First-principles data

When subsurface interstitial C under the Ni-terminated δ-Ni2Si(100) surface (axes b < a < c, 1.9 C atoms/nm², most stable site up to 2.15 Å deep) is calculated with RPBE on rescaled rev-vdW-DF2 geometries (remark: the same calculation in rev-vdW-DF2 missed its lab check on pure metals; the clean slab may be magnetic), the ΔE_abs of C vs. gas-phase CH4 − 2 H2 (negative = exothermic) is 3.35 eV.
We ran RPBE on rescaled rev-vdW-DF2 geometries on an interstitial hydrogen impurity just beneath the (100) face of molybdenum (1.3 H nm⁻², minimum-energy site for 2.15 Å ≤ depth ≤ 4.3 Å) and found that its dissociative absorption energy of gaseous H2 per H atom (negative for exothermic uptake) is 0.59 eV.
We ran rev-vdW-DF2 on subsurface H_i beneath Si/Ti-terminated Ti5Si3(0001) (2.1 H nm⁻², minimum-energy site for 2.15 Å ≤ depth ≤ 4.3 Å) (remark: this method missed its lab check on pure metals) and found that its dissociative absorption energy of gaseous H2 per H atom (negative for exothermic uptake) is -0.61 eV and its energy referenced to hydrogen adsorbed on the surface is 0.74 eV.
When subsurface interstitial C under the Ti(0001) surface (1.9 C atoms/nm², most stable site 2.15 to 4.3 Å deep) is calculated with r2SCAN+rVV10 on rescaled rev-vdW-DF2 geometries (remark: the same calculation in rev-vdW-DF2 missed its lab check on pure metals; magnetic, but relaxed without spin), the ΔE_abs of C vs. gas-phase CH4 − 2 H2 (negative = exothermic) is -0.83 eV and the energy referenced to carbon adsorbed on the surface is -1.16 eV.
When P in a subsurface interstitial site below the mixed Si–Ti terminated (131) face of C54-phase TiSi2 (Miller indices for a < b < c, phosphorus at 1.4 atoms/nm², lowest-energy site 0–2.15 Å deep) is calculated with BEEF-vdW on rescaled rev-vdW-DF2 geometries (remark: the same calculation in rev-vdW-DF2 missed its lab check on pure metals; a host atom moved far off its site; metastable, as a structure with a displaced host atom lies over 1 eV lower), the energy of absorption per P atom from PH3 gas with release of 3/2 H2 gas (negative if exothermic) is 2.16 eV and the energy referenced to phosphorus adsorbed on the surface is 3.86 eV.
We ran RPBE on rescaled rev-vdW-DF2 geometries on subsurface interstitial P under the Si-terminated hexagonal MoSi2(10-11) surface (1.4 P atoms/nm², most stable site up to 2.15 Å deep) (remark: the same calculation in rev-vdW-DF2 missed its lab check on pure metals; a host atom moved far off its site; metastable, as a structure with a displaced host atom lies over 1 eV lower) and found that its energy of absorption per P atom from PH3 gas with release of 3/2 H2 gas (negative if exothermic) is 2.84 eV and its energy referenced to phosphorus adsorbed on the surface is 3.80 eV.
When an interstitial hydrogen impurity just beneath the (110) face of copper (1.8 H nm⁻², minimum-energy site for 2.15 Å ≤ depth ≤ 4.3 Å) is calculated with rev-vdW-DF2, the dissociative absorption energy of gaseous H2 per H atom (negative for exothermic uptake) is 0.52 eV.
When subsurface interstitial C under the ferromagnetic Co(0001) surface (2.1 C atoms/nm², most stable site 2.15 to 4.3 Å deep) is calculated with rev-vdW-DF2 (remark: this method missed its lab check on pure metals), the ΔE_abs of C vs. gas-phase CH4 − 2 H2 (negative = exothermic) is 1.91 eV and the energy referenced to carbon adsorbed on the surface is 0.02 eV.
When subsurface interstitial B under the Si-terminated MnP-type RhSi(011) surface (axes b < a < c, 1.3 B atoms/nm², most stable site up to 2.15 Å deep) is calculated with RPBE on rescaled rev-vdW-DF2 geometries (remark: the same calculation in rev-vdW-DF2 missed its lab check on pure metals; metastable, as a structure with a displaced host atom lies lower), the energy of absorption per B atom from BH3 gas with release of 3/2 H2 gas (negative if exothermic) is 0.13 eV and the energy referenced to boron adsorbed on the surface is -0.07 eV.
When an interstitial carbon impurity just beneath the (10-11) face of ruthenium (1.5 × 10¹⁴ C atoms/cm², most stable position down to a depth of 2.15 Å) is calculated with rev-vdW-DF2 (remark: this method missed its lab check on pure metals), the ΔE_abs of C vs. gas-phase CH4 − 2 H2 (negative = exothermic) is 2.13 eV and the energy referenced to carbon adsorbed on the surface is 1.65 eV.
We ran r2SCAN+rVV10 on rescaled rev-vdW-DF2 geometries on subsurface N_i beneath Co/Si-terminated CoSi(100) (1.3 × 10¹⁴ N atoms/cm², most stable position down to a depth of 2.15 Å) (remark: the same calculation in rev-vdW-DF2 missed its lab check on pure metals; the slab may have a lower magnetic state; the clean slab may be magnetic) and found that its energy of absorption per N atom from NH3 gas with release of 3/2 H2 gas (negative if exothermic) is 2.59 eV.
When an interstitial oxygen impurity just beneath the (100) face of rhodium (1.7 × 10¹⁴ O atoms/cm², most stable position down to a depth of 2.15 Å) is calculated with BEEF-vdW on rescaled rev-vdW-DF2 geometries (remark: the same calculation in rev-vdW-DF2 missed its lab check on pure metals), the absorption energy (μ_O = E(H2O) − E(H2), gas-phase references, exothermic negative) is 2.65 eV and the energy referenced to oxygen adsorbed on the surface is 2.20 eV.